DFT results

Task: estimate the r2SCAN hyperfine tensors in a cluster-correlation expansion result for NV⁻ in diamond at (+0.5, +0.5, 0)% strain, 0.55% ¹³C.
Answer: Ramsey time T2* 3.10 µs and Hahn-echo time T2 1.79 ms